Calculated properties

At the r²SCAN level, CuMo2O7 [P21] shows a density of 5.40 g/cm³, an energy above competing phases of 98 meV/atom and a cohesive energy of 5.22 eV/atom.

Experimentally, SiO2 (P41212) has a density of 2.3 g/cm³ (cristobalite, tetragonal) and a cohesive energy of 1855.3 kJ/mol (α-cristobalite, 298 K, enthalpy of atomisation from thermochemical data). According to GGA-PBE, low cristobalite (SiO2) has a density of 2.17 g/cm³, an energy above competing phases of 3 meV/atom and a cohesive energy of 6.38 eV/atom.

At the r2SCAN+rVV10 level, TlLuMgS3 [P2_1/m, no. 11] shows a density of 6.19 g/cm³, an energy above competing phases of 40 meV/atom and a cohesive energy of 4.65 eV/atom.

At the GGA-PBE level, Ni2BeSi [P2_1, no. 4] shows a density of 6.23 g/cm³, an energy above competing phases of -42 meV/atom, a cohesive energy of 4.98 eV/atom and a states at Fermi level of 0.27 per eV per atom.

At the r²SCAN level, ScIr2B2 [Fddd, no. 70] shows a density of 10.86 g/cm³, a cohesive energy of 6.85 eV/atom and a states at Fermi level of 0.507 per eV per atom.

At the r2SCAN+U level, Rb2HgNiF6 [P4/mmm, no. 123] shows a density of 5.55 g/cm³ and an energy above competing phases of 30 meV/atom.

At the r²SCAN level, LiGe2 [F-43m, no. 216] shows a density of 4.28 g/cm³, an energy above competing phases of 247 meV/atom, a cohesive energy of 3.07 eV/atom and a states at Fermi level of 0.77 per eV per atom.

At the GGA-PBE level, PdSn4 [Ccce, no. 68] shows a density of 7.75 g/cm³, an energy above competing phases of -3 meV/atom, a cohesive energy of 3.51 eV/atom and a states at Fermi level of 0.37 per eV per atom.

According to r2SCAN+U+rVV10, WICl2 [Cmcm, no. 63] has a density of 5.26 g/cm³ and an energy above competing phases of 45 meV/atom.

At the r2SCAN+rVV10 level, Bi8B27O36F9 [P1, no. 1] shows a density of 4.30 g/cm³, an energy above competing phases of 47 meV/atom, a cohesive energy of 6.11 eV/atom and a states at Fermi level of 0.00 per eV per atom.

According to r2SCAN+U+rVV10, TiBr2Cl [Cmcm, no. 63] has a density of 3.62 g/cm³ and an energy above competing phases of 47 meV/atom.

According to r²SCAN, ZnHfF6 [P4_2/m, no. 84] has a density of 6.70 g/cm³, an energy above competing phases of 35 meV/atom and a cohesive energy of 5.12 eV/atom.

According to GGA-PBE, CsNaSe [P63/mmc] has a density of 3.54 g/cm³, an energy above competing phases of 58 meV/atom and a cohesive energy of 2.53 eV/atom.

At the r2SCAN+rVV10 level, Li9Mn2P4Cl [I4/m] shows a density of 2.21 g/cm³ and a cohesive energy of 3.21 eV/atom.

At the r2SCAN+U level, K13Fe4O17 [P-1, no. 2] shows a density of 2.78 g/cm³ and an energy above competing phases of 66 meV/atom.

According to r2SCAN+U, TlNiO3 perovskite [P2_1/c, no. 14] has a density of 9.63 g/cm³ and an energy above competing phases of 43 meV/atom.

At the rev-vdW-DF2 level, YTe3 [Cmcm, no. 63] shows a density of 6.54 g/cm³, an energy above competing phases of -13 meV/atom and a states at Fermi level of 0.24 per eV per atom.

As measured, SbSI (Pnma) has a density of 5.33 g/cm³ (308 K, X-ray). At the optB86b-vdW level, SbSI [Pnma, no. 62] shows a density of 4.79 g/cm³ and an energy above competing phases of 33 meV/atom.

According to r2SCAN+U+rVV10, Cs2CoCl6 [I4/mmm] has a density of 3.52 g/cm³.

Experiment gives FeSbO4 (rutile, P42/mnm) a density of 6 g/cm³ (powder). At the r2SCAN+U level, FeSbO4 [P2/c, no. 13] shows a density of 5.39 g/cm³ and an energy above competing phases of 64 meV/atom.

According to GGA-PBE, NpGa6 [P4/nbm, no. 125] has a density of 8.02 g/cm³, an energy above competing phases of 47 meV/atom, a cohesive energy of 3.09 eV/atom and a states at Fermi level of 1.18 per eV per atom.

According to r²SCAN, TmMn6Ga6 [Amm2, no. 38] has a density of 7.45 g/cm³ and a states at Fermi level of 0.297 per eV per atom.

According to r²SCAN, AgAsSe2 [R-3m, no. 166] has a density of 6.60 g/cm³, an energy above competing phases of 69 meV/atom and a cohesive energy of 2.78 eV/atom.

At the r²SCAN level, RbLi6Se3 [R-3m, no. 166] shows a density of 2.55 g/cm³, an energy above competing phases of 104 meV/atom, a cohesive energy of 2.96 eV/atom and a states at Fermi level of 0.08 per eV per atom.